Computed values

GGA-PBEsol run on single adatom of Mo on Cu(111) with one quarter of its top-layer sites taken by Cr (remark: functionals disagree on its spin; the added element's arrangement is assumed) finished: shortest distance to an Cu atom at the transition state of the lowest-barrier hop = 2.38 angstrom, saddle-point height over the outermost atom of the clean surface, lowest-energy hopping path = 1.68 angstrom, Bader charge at the saddle point of the lowest-barrier hop = 0.26 e, abs(ms) of the adatom from Hirshfeld partitioning, saddle point of the lowest-barrier hop = 3.07 μB